First-principles data

With DD-PBE0 on HSE06 geometries, we obtain for a B-site vacancy next to N-site O (V_B–O_N) in hexagonal BN (at the measured lattice, charge 0, spin 1, about C2v symmetry, nucleus: B with 3 N at 1.40 to 1.45 Å, 1.4 Å from the atom with the most spin, mean of 2 alike) an isotropic ¹¹B hyperfine coupling constant of -6.38 MHz, an axial part b of the boron-11 hyperfine tensor (where A∥ = a + 2b) of 3.57 MHz, a boron-11 quadrupole coupling constant (QCC) of 3.50 MHz and a ∫(ρ↑ − ρ↓) dV over the atom's Voronoi cell of 0.006 electrons.